Simulation summary

With DFT-HSE06, we obtain for the (N_O + N_O) complex in monoclinic hafnium dioxide (charge +2, spin 1, on the O site with 3 Hf at a mean 2.08 Å and the O site with 3 Hf at a mean 2.08 Å, about C1 symmetry, nucleus: N with 1 N at 1.27 Å and 2 Hf at 2.22 to 2.26 Å, part of the defect and with the most spin) a ¹⁴N principal hyperfine coupling constant (smallest in magnitude) of -9.44 MHz, a nitrogen-14 hyperfine interaction tensor eigenvalue with the middle absolute value of 14.8 MHz, a ¹⁴N hyperfine A-tensor eigenvalue with the largest absolute value of 35.7 MHz and a core-polarization contribution to the ¹⁴N isotropic hyperfine coupling constant of -22.3 MHz.
With DD-r2SCAN, we obtain for the (C_O + Ti_Ga) complex in monoclinic gallia (lowest-energy structure taken separately for each charge) (remark: not checked against measurements) a lowest principal value of the defect elastic dipole, q = -1, Fermi energy at the valence-band maximum (expansion positive) of 10.1 eV, a middle eigenvalue of the elastic dipole tensor, charge state -1, E_F at the valence band maximum (positive for lattice expansion) of 12.0 eV and a largest principal value of the elastic dipole tensor in charge state -1 with the Fermi level at the VBM (positive for lattice expansion) of 13.0 eV.